Compound & Symmetry & Functional & Theoretical energy gap [eV] \\
\hline
orthorhombic AuUCsTe$_{3}$ & Cmcm & PBEsol+SOC & 0.0 \\
tetragonal Pt$_{2}$CoFe & P4/mmm & LDA & 0.0 \\